Computed values

Within r2SCAN+rVV10, rhombohedral Mg2InTaO6 (space group R3) is found to have a shear modulus μ of 88 GPa and a Young's modulus E of 225 GPa. Within r²SCAN, C15 HfFe2 (space group Fd-3m) is found to have a shear modulus μ of 97 GPa and a Young's modulus E of 241 GPa. Within r²SCAN, Na2Pb(C2O4)2 (space group C2/c) is found to have a shear modulus μ of 17 GPa and a Young's modulus E of 44 GPa. tetragonal TiVCu (space group P4/nmm) was studied in r²SCAN, where its shear modulus μ equals 62 GPa and its Young's modulus E equals 160 GPa. Within r2SCAN+rVV10, rhombohedral HfNbC2 (space group R-3m) is found to have a shear modulus μ of 211 GPa and a Young's modulus E of 508 GPa. Within r2SCAN+rVV10, hexagonal GaS is found to have a shear modulus μ of 23 GPa and a Young's modulus E of 56 GPa. cubic Ba4As3 (space group I-43d) was studied in r2SCAN+rVV10, where its shear modulus μ equals 15 GPa and its Young's modulus E equals 39 GPa. Nb4AlC2 (space group Cmcm) was studied in GGA-PBEsol, where its shear modulus μ equals 114 GPa and its Young's modulus E equals 290 GPa. Within r²SCAN, monoclinic Ti2NiSi2 (space group C2/m) is found to have a shear modulus μ of 79 GPa and a Young's modulus E of 206 GPa. monoclinic Cd4SiSe6 (space group Cc) was studied in r2SCAN+rVV10, where its shear modulus μ equals 18 GPa and its Young's modulus E equals 47 GPa. orthorhombic Al5As3Se3 (space group Pmm2) was studied in r2SCAN+rVV10, where its shear modulus μ equals 31 GPa and its Young's modulus E equals 77 GPa. Within r²SCAN, monoclinic Ca6Ge2O (space group P21/c) is found to have a shear modulus μ of 30 GPa and a Young's modulus E of 71 GPa.